First-principles data

* cubic BN, beryllium-for-boron substitution paired with a vacant nitrogen site, charge +1, spin 1/2, about C3v symmetry, nucleus: B with 3 N at 1.49 Å, with the most spin, mean of 3 alike: PBEsol on HSE06 geometries isotropic hyperfine parameter a for ¹¹B 14.1 MHz, ¹¹B anisotropic hyperfine constant b (A∥ = a + 2b) 10.9 MHz, ¹¹B quadrupolar coupling constant C_Q 3.17 MHz, N↑ − N↓ in the atom's Voronoi cell 0.185 electrons